FeRh5Al4 [P4/mmm] by DFT-r2SCAN => interband ε2 (0.5 eV) 27, interband ε2 (0.75 eV) 25, interband ε2 (1 eV) 27, interband ε2 (1.25 eV) 22, interband ε2 (1.5 eV) 20, interband ε2 (2 eV) 18
MoMn$_{4}$Ga [F$\bar{4}$3m] by DFT-r2SCAN => interband ε2 (3 eV) 21, interband ε2 (5 eV) 11
Ca$_{3}$LaPd$_{2}$ [Pmc2$_{1}$] by DFT-r2SCAN => interband ε2 (0.5 eV) 74, interband ε2 (0.75 eV) 48, interband ε2 (1 eV) 34, interband ε2 (1.25 eV) 26, interband ε2 (1.5 eV) 22, interband ε2 (2 eV) 8.9
Y$_{2}$Zn$_{5}$Si [Cmcm] by DFT-r2SCAN => interband ε2 (0.5 eV) 53, interband ε2 (0.75 eV) 42, interband ε2 (1 eV) 31, interband ε2 (1.25 eV) 32, interband ε2 (1.5 eV) 24, interband ε2 (2 eV) 22